DFT results

tetragonal B₂PN (P4̄m2, #115) / r2SCAN / theoretical bandgap energy 0.68 eV
ordered SnS₀.₅Se₀.₅, nanosheet, +0.8% in-plane uniaxial strain perpendicular to the shortest lattice vector / PBEsol / theoretical bandgap energy 0.98 eV
orthorhombic perovskite BaTiO₃ / r2SCAN0 / theoretical bandgap energy 4.88 eV [experiment: BaTiO3 (P4mm): band gap = 3.2 eV (undoped)]
monoclinic Sn₂OF₂ (C2/m, #12) / HSE06@PBE / theoretical bandgap energy 3.23 eV
orthorhombic ordered Hf₀.₇₅Zr₀.₂₅O₂ (Pmm2, #25) / PBE / theoretical bandgap energy 4.43 eV
orthorhombic HfNb₂TiO₈ (Cmm2, #35) / PW91 / theoretical bandgap energy 0.00 eV
cubic SrTiO₃ (Pm3̄m, #221), (111) plane strained biaxially by +1% / HSE06 / theoretical bandgap energy 3.09 eV [experiment: unstrained SrTiO3 (cubic perovskite, Pm-3m): band gap = 3.2 eV]
rhombohedral Au₂In₃Sn (R3̄m, #166), R3̄m configuration, 25% heteroatomic pairs / PBEsol / theoretical bandgap energy 0.00 eV